Crystal & Symmetry & System & Method & Result \\
\hline
AgCuCdSiSe4 & I-4 & temperature: 300 & derived from AMSET without the carriers' screening of phonons (r2SCAN's bands fitted to HSE06's, with spin-orbit coupling), and from the phonons' Boltzmann equation (r2SCAN) & dimensionless figure of merit at 600 K, optimised over electron concentration, with the phonon thermal conductivity scaled from 300 K 0.459 \\
HgNi$_2$Tb$_6$ & No. 71 & - & DFT-r2SCAN & mass density 9.40 g/cm3; energy relative to competing phases 7 meV/atom; electronic DOS g(E$_F$) 0.83 per eV per atom \\